First-principles data

r2SCAN50 gives PbHf2ZrO7 (lead hafnium zirconium oxide) [P21/m] (remark: doubtful: it includes the strain energy of another functional's geometry) an excess enthalpy over a mechanical mixture of P21/m PbZr3O7 and P21/m PbHf3O7 of 0.095 meV atom⁻¹.